## gas-phase dissociation ZrF2(NMe2)2 → ZrF(NMe2)2 + F
B2GP-PLYP-D3(BJ)//ωB97X-D3(BJ) results
remark: not checked against measurements
D_0: 6.72 eV